Computed values

- Re<sub>2</sub>WMoO<sub>12</sub> (P4mm, tetragonal): DFT-PBEsol (remark: doubtful: the cell and its end members may not have kept one structure) ΔE<sub>mix</sub> vs. P4mm W<sub>3</sub>MoO<sub>12</sub> and P4mm Re<sub>3</sub>MoO<sub>12</sub> 5.924 meV atom⁻¹
- ReW2MoO12 (P4mm): DFT-PBE (remark: doubtful: the cell and its end members may not have kept one structure) ΔE<sub>mix</sub> vs. P4mm W<sub>3</sub>MoO<sub>12</sub> and P4mm Re<sub>3</sub>MoO<sub>12</sub> 11.76 meV atom⁻¹